Calculated properties

At the DFT-LDA level, Ni25Si9 [No. 147] shows a density of 8.16 g/cm³, an energy above competing phases of 23 meV/atom and a states at Fermi level of 0.55 per eV per atom.

According to r2SCAN meta-GGA, Sr2RhO4 [I4/mmm] (remark: the magnetic order is undecided) has a largest atomic moment of 0.60 μB, a magnetisation of 0.14 T, a size of the spin polarisation at Fermi level of 91 % and a lead of parallel spins over the best other order of 0.0 meV per magnetic atom.

At the r2SCAN meta-GGA level, AlFe47Ge16 [No. 139] shows a largest atomic moment of 2.75 μB, a magnetisation of 1.81 T, a size of the spin polarisation at Fermi level of 1 % and a lead of parallel spins over the best other order of 69 meV per magnetic atom.

According to DFT (PBEsol), Hf16Sc7AgN16 [No. 69] has a density of 10.55 g/cm³, an energy above competing phases of 184 meV/atom and a states at Fermi level of 0.45 per eV per atom.

According to r2SCAN meta-GGA, the Ta2Ti3C4 (31-2) surface [No. 12] has a work function of 4.01 eV.

According to GW (G0W0@r²SCAN), Ag2MgGeTe4 [I-4] (start: r²SCAN) has a computed band gap of 1.19 eV.

At the r2SCAN meta-GGA level, the (101) surface of La3B2N4 [Immm] shows a surface energy of 1.33 J/m².

At the r2SCAN meta-GGA level, interstitial Ni in IrN2 [P21/c] (remark: may include the filling of a band) shows a binding energy of one added Ni atom of -5.94 eV.

At the r2SCAN meta-GGA level, the (110) surface of HfTiRh2 [P4/mmm] shows a surface energy of 1.96 J/m².

At the r²SCAN+U level, RbFeMo2O8 [P-3m1] shows a density of 3.63 g/cm³ and an energy above competing phases of -9 meV/atom.

At the r2SCAN meta-GGA level, double perovskite IrCaBa2O6 shows a density of 6.83 g/cm³, an energy above competing phases of -97 meV/atom and a cohesive energy of 5.41 eV/atom.

At the r2SCAN meta-GGA level, RuSn3Ti16O40 [No. 1] shows a volume of 10.7 Å³ per atom.

At the r2SCAN meta-GGA level, Sm2PdO4 [I4/mmm] shows a density of 8.19 g/cm³ and an energy above competing phases of 70 meV/atom.

At the r²SCAN+U (on a learned potential's structures, which DFT didn't relax again where its forces were small, with any size correction from that potential's own relaxations) level, pyroxene MnCaGe2O6 shows a migration barrier for interstitial Cu along the easiest path of 0.505 eV.

At the RPBE level, the Zr2HfMg2 (001) surface [No. 139] shows an adsorption energy of H by RPBE of -0.03 eV, an adsorption energy of OH by RPBE of -1.304 eV and an adsorption energy of H less that of OH by RPBE of 1.27 eV.

According to r2SCAN meta-GGA, the RhMnGe (210) surface [No. 62] has a surface energy of 1.46 J/m².